DFT results

PBEsol gives SnPb3Se4 in R3m a volume of 28 Å³ per atom.

MACE-MPA-0 (machine-learned potential) gives LaGdGe2Sn2 in I-4m2 (1 + 1 superlattice) a volume of 27 Å³ per atom.

optB88-vdW gives Y6AlGaC2 in Fm-3m (1 + 1 superlattice) a volume of 23 Å³ per atom.

AM05 predicts that ordered LiTa0.5Nb0.5NCl in P-6m2 (1 + 1 superlattice) has a volume of 13 Å³ per atom.